crystal  space group  system  functional  remark  result
gas-phase dissociation Ru(EtCp)Me(CO) → RuMe(CO) + EtCp  -  -  r2SCAN-D4//ωB97X-D3(BJ)  not checked against measurements  bond dissociation energy D_0 3.64 eV
dried amorphous SiO2, with strained, exposed Si and 1.4 free OH per nm²  -  N atom (bonded to H, N and C) of intact adsorbed benzotriazole, coverage 0.69 per nm²  HSE06 ΔSCF on r2SCAN+rVV10 geometries  not checked against measurements; one small patch, and a learned potential made the glass; the surface is metastable, as it has a lower form; less sure, as electrons probably drifted into a level that the hole pulls down  core-level N 1s binding-energy shift (relative to N bonded to H, C and N in gaseous benzotriazole) 1.88 eV
interstitial O in a stack of orthorhombic Hf0.5Zr0.5O2 between TiN(111) electrodes  -  2.6 Å inside the electrode from interface 1, 6.3×10¹³ per cm²  DFT-PBEsol  one site in one model; only metastable here; the oxide holds a little charge at the Fermi level; only its sign was checked against measurements  electron barrier shift (positive for an increase in effective work function) -0.01 eV
monoclinic InGaZnO<sub>4</sub> (IGZO)  P2/m, #10  N–N complex (N<sub>O</sub>–N<sub>O</sub>), Ga/Zn row ordering, q = +3, point group C1  RPBE at r2SCAN's lattice  further local modes may be missing  N–N bond length at the defect 1.186 Å
gaseous 4-CF3C6H4NH2  -  name: 4-(trifluoromethyl)aniline  ωB97X-D3(BJ)  -  distance between bonded nitrogen and hydrogen atoms 1.007 Å; distance between bonded nitrogen and carbon atoms 1.388 Å; r<sub>min</sub>(C–C bond) 1.389 Å; longest bond distance R(C–C) 1.504 Å; distance between bonded carbon and hydrogen atoms 1.094 Å; distance between bonded carbon and fluorine atoms 1.350 Å
amorphous HfO2 with 6.7 OH per nm²  -  reaction PhSH → SPh* + H* (by S-H scission; PhSH = benzenethiol), 1.19 nm² cell  r2SCAN+rVV10  this method missed its lab check on barriers; one patch of a glass that a learned potential made  activation barrier relative to the adsorbed state 0.09 eV; transition-state energy relative to the separated reactants -0.97 eV
β-Si3N4  P63/m  Hg on Si's site, in its lowest form at each charge  DFT-r2SCAN  not checked against measurements  relaxation volume in charge state 0 15.9 Å^3
CH<sub>2</sub>C(CH<sub>2</sub>)N adsorbate on Cu(111)  -  -  rev-vdW-DF2  -  shortest interfacial C–Cu bond, adsorbate C to surface Cu 2.06 Å; shortest interfacial N–Cu bond, adsorbate N to surface Cu 1.92 Å; longest C-H bond length in the adsorbate 1.10 Å; longest carbon-carbon bond length in the adsorbate 1.47 Å; C–N bond length in the adsorbate 1.36 Å
B-doped layered hexagonal GaN (25% of cation sites, layers held flat)  -  zero pressure, one Ga<sub>36</sub>B<sub>12</sub>N<sub>48</sub> SQS  r2SCAN+rVV10  not checked against measurements  a 3.059 Å; c lattice parameter 5.230 Å
3C-SiC (F-43m) containing 1.8×10²¹ cm⁻³ of substitutional Ga_Si (3.7% of the Si sublattice)  -  neutral dopants on a regular lattice, r2SCAN cell of the dopant-free crystal, SOC off  LAK on r2SCAN geometries  not checked against measurements  Fermi level position below the VBM in a rigid-band model of the undoped host with the same number of holes 0.184 eV; electronic density of states at E<sub>F</sub> from the undoped band structure, held rigid with the same number of valence band holes 1.4e+22 per eV per cm³
the aqueous cleavage of the Si-O bond of Si(OSiH3)2(CH3)-OSiH3 (a cluster model of a low-k organosilicate) by OH⁻ with N(CH3)4⁺  -  3 further explicit waters, etchant at 1 mol/L, its parts already together, associative path  ωB97M-V/C-PCM//B3LYP-D4  this method missed its lab check  Gibbs energy change ΔG for forming the prereaction complex from the separated reactants at 25 °C 38.4 kJ mol⁻¹; Gibbs free energy of the first transition state (Si-O bond formation) relative to the separated reactants at 25 °C 51.6 kJ mol⁻¹; ΔG<sub>IM</sub> relative to the sum of the isolated reactants (adduct intermediate, T = 25 °C) 9.9 kJ mol⁻¹; relative free energy of TS2 at 25 °C (Si-O cleavage, separated reactants taken as zero) 29.2 kJ mol⁻¹; Gibbs energy ΔG of the post-reactive complex relative to the reactants at infinite separation (25 °C) -17.7 kJ mol⁻¹
Au_4/graphene  -  adsorbed without reacting with the surface  rev-vdW-DF2  the same calculation in r2SCAN+rVV10 missed its lab check  energy of the heaped or upright form less the flat-lying form -0.47 eV
BH* on Ru(10-15)  -  periodic surface cell of 1.35 square nanometres  rev-vdW-DF2  -  Φ(θ = 11.8 nm⁻²) 5.47 eV; mean atoms-in-molecules (Bader) net charge per adsorbate at 11.8 per square nanometre -0.04 e; Φ(θ = 14.8 nm⁻²) 5.51 eV; mean atoms-in-molecules (Bader) net charge per adsorbate at 14.8 per square nanometre -0.01 e; Φ(θ = 17.7 nm⁻²) 5.28 eV; mean atoms-in-molecules (Bader) net charge per adsorbate at 17.7 per square nanometre 0.00 e
the reaction CH3CHCH2* → CH3CHCH* + H* on Si-terminated hexagonal MoSi2(10-11)  -  -  harmonic transition-state theory on r2SCAN+rVV10//rev-vdW-DF2  the same calculation in rev-vdW-DF2 missed its lab check on barriers  200 °C forward rate constant, log10(k/s⁻¹) 5.5; 300 °C forward rate constant, log10(k/s⁻¹) 6.7; 400 °C forward rate constant, log10(k/s⁻¹) 7.6; 300 °C reverse rate constant per site at unit coverages, log10(k/s⁻¹) 6.5; log10 of the reactive sticking probability at 300 °C 0.0
a 6-layer stack of WSe2 in AbA BcB CaC AbA BcB CaC stacking  -  sites lettered from the bottom, anions in capitals  DFT (LDA)  not checked against measurements  valence band edge E<sub>v</sub> relative to the vacuum above the top surface -5.162 eV; E<sub>C</sub> − E<sub>vac</sub>,top -4.306 eV
Si (silicon)  -  Ga-vacancy complex (Ga<sub>Si</sub>–Vac<sub>Si</sub>), charge 0, spin 1/2, about Cs symmetry, nucleus: Ga with 3 Si at 2.37 to 2.38 Å, part of the defect, 4.06 Å from the atom with the most spin  DFT-HSE06  rough, as it's sensitive to the k-mesh; the isotropic part lacks core polarization  ⁶⁹Ga principal hyperfine coupling constant (smallest in magnitude) 0.31 MHz; intermediate-magnitude principal value of the ⁶⁹Ga hyperfine tensor -6.93 MHz; ⁶⁹Ga principal hyperfine coupling constant (largest in magnitude) -10.9 MHz
neutral Mg atom interacting with a neutral As atom in vacuum  -  lowest electronic state found, relative to the separated-atom limit  scalar-relativistic CCSD(T)  not checked against measurements; less sure, as one determinant describes the pair poorly  pair interaction energy at an interatomic distance of 0.2 Å 7592.4 eV; pair interaction energy at an interatomic distance of 2.2 Å 0.140 eV
dissociation of adsorbed HCHO into HCO* and H* on Al-terminated Al<sub>3</sub>Ta(110)  -  -  optB88-vdW//rev-vdW-DF2  not checked against measurements  Δ<sub>r</sub>E for separately adsorbed species 0.85 eV
(Zn, Si) co-doped layered hexagonal Al<sub>0.75</sub>Sc<sub>0.25</sub>N with 2.08% Zn and 2.08% Si on the cation sites, layers held flat  -  zero pressure, one Al<sub>34</sub>Sc<sub>12</sub>SiZnN<sub>48</sub> SQS  r2SCAN+rVV10  not checked against measurements  a 3.393 Å; c lattice parameter 4.251 Å
amorphous In-Ga oxide (In:Ga = 3:1)  -  Ga atom (with a share of the trapped electrons; neighbours O at 1.94 and 1.94 Å; H at 1.76 Å; nearest metal In at 2.77 Å; 1.76 Å from the defect) at an O vacancy holding one H (charge -1; as H on metal; the missing O was bonded to 3 In and 1 Ga; nearest metals In at 2.1 Å, Ga at 2.2 Å, In at 2.5 Å, In at 2.7 Å and In at 3.7 Å)  LAK on r2SCAN geometries  such values missed their lab check; a learned potential made the glass; it may ionize in a larger cell; metals trap two of the electrons, and in HSE06 such forms are almost never as stable as charge +1  ⁷¹Ga NMR quadrupolar coupling parameter C_Q -16.3 MHz; asymmetry parameter η of the electric field gradient tensor 0.17
free-standing (011) slab of antipolar orthorhombic (Pbca) Hf<sub>0.5</sub>Zr<sub>0.5</sub>O<sub>2</sub> with 5 cation layers  -  Miller indices referred to a 10.0 × 5.2 × 5.1 Å cell, alternating Hf and Zr planes, clean surface  PBEsol on r2SCAN+rVV10 geometries  not checked against measurements  relative energy of the parent bulk polymorph, referenced to bulk monoclinic P21/c 40.9 meV per cation
W5Si3  I4/mcm  -  DFT-r2SCAN  not checked against measurements  Si s contribution to the projected density of states at the Fermi level 1 %; Si p-state weight in the summed PDOS at E<sub>F</sub> 5 %; Si d contribution to the projected density of states at the Fermi level 2 %; W s contribution to the projected density of states at the Fermi level 3 %; W p-state weight in the summed PDOS at E<sub>F</sub> 3 %; W d contribution to the projected density of states at the Fermi level 87 %
columnar-ordered Sc-substituted wurtzite GaN (Sc on 25% of cation sites, filled columns parallel to the c axis)  -  relaxed lattice, Ga<sub>36</sub>Sc<sub>12</sub>N<sub>48</sub> simulation cell  r2SCAN+rVV10  this method missed its lab check  ε∞ (E ⊥ c) 5.69; out-of-plane optical dielectric constant (parallel to c) 5.77
Σ5 [001] symmetric tilt GB with (210) boundary plane in fcc Ir  -  -  RPBE  not checked against measurements  W<sub>sep</sub> (work of separation) 4.14 J/m²
hexagonal ScPtIn  P-62m, #189  geometry optimized at the r²SCAN level  LAK  -  ballistic conductance per unit area across the (0001) plane 0.619 ×10¹⁵ S/m²; ballistic conductance per unit area across the (10-10) plane 0.379 ×10¹⁵ S/m²; ballistic conductance per unit area across the (11-20) plane 0.375 ×10¹⁵ S/m²; ballistic conductance per unit area across the (10-11) plane 0.615 ×10¹⁵ S/m²
sublimation Cu2(C8H17N2O)2(s) → Cu2(C8H17N2O)2(g) (C8H17N2O has SMILES COC(=NC(C)C)[N-]C(C)C)  -  molecular solid, P-1, 4 f.u. per primitive cell  PBE0-D4//rev-vdW-DF2  the same calculation in rev-vdW-DF2 missed its lab check on differences between like compounds  static-lattice sublimation energy 127.6 kJ mol⁻¹; heat of sublimation at 298 K (approximated as static energy − 2RT) 122.6 kJ mol⁻¹; D4 London dispersion contribution to the sublimation energy (no vibrations) 143.0 kJ mol⁻¹
aqueous cleavage of the B-O bond of [B(OH)2(OOH)-OH]⁻ by H2O2 (keeping its O-O bond)  -  dissociative reaction path, 1 M etchant, 3 added explicit waters  ωB97M-V/SMD//B3LYP-D4  this method missed its lab check  gas-phase electronic contribution to the activation free energy at 25 °C -129.1 kJ mol⁻¹; continuum solvation component of the Gibbs free energy barrier at 25 °C 129.2 kJ mol⁻¹; ZPE contribution to ΔG‡ at 25 °C 8.3 kJ mol⁻¹; thermal enthalpy contribution to ΔG‡ at 25 °C -4.3 kJ mol⁻¹; ΔG‡ − ΔH‡ at 25 °C (entropic term, −TΔS‡) 59.3 kJ mol⁻¹
AlN  P63mc  Zr on Al's site at the inversion domain boundary of the type IDB* on (10-10), charge +1  DFT-r2SCAN  not checked against measurements  segregation energy at the site closest to the fault plane (negative = bound) -0.012 eV; E<sub>seg</sub> at the most stable site near the fault, negative for binding -0.019 eV
the gas-phase dissociative ionization e⁻ + CH2FI → CH2F + I⁺ + 2 e⁻  -  -  CCSD(T)//ωB97X-D3(BJ)  -  E<sub>th</sub> (thermochemical, 0 K) 12.48 eV
neutral Li atom interacting with a neutral Al atom in vacuum  -  lowest electronic state found, relative to the separated-atom limit  scalar-relativistic Hartree-Fock  not checked against measurements  pair interaction energy at an interatomic distance of 1.2 Å 8.968 eV; pair interaction energy at an interatomic distance of 1.3 Å 6.781 eV; pair interaction energy at an interatomic distance of 1.4 Å 5.129 eV; pair interaction energy at an interatomic distance of 1.5 Å 3.853 eV; pair interaction energy at an interatomic distance of 1.6 Å 2.864 eV; pair interaction energy at an interatomic distance of 1.8 Å 1.537 eV
vapor-phase conversion of SiH<sub>3</sub>N(CH<sub>3</sub>)<sub>2</sub> and SiCl<sub>4</sub> into SiH<sub>2</sub>ClN(CH<sub>3</sub>)<sub>2</sub> and SiHCl<sub>3</sub> by exchange of ligands  -  -  ωB97X-D3(BJ)  -  ΔS<sub>rxn</sub> at 298 K and 1 bar 8.9 J/(mol K); ΔZPVE from reactants to products 4.0 kJ mol⁻¹
Mo(110)-(2×1) with 0.5 ML of O in threefold hollow sites  -  C atom (bonded to H and 2 C; one of 5 alike) of intact adsorbed aniline, surface concentration Γ = 0.89 nm⁻²  r2SCAN ΔSCF on r2SCAN+rVV10 geometries  its lab check passed, but had no case like this  C 1s core-level binding energy relative to E<sub>F</sub> (calibrated against one experimental peak) 284.43 eV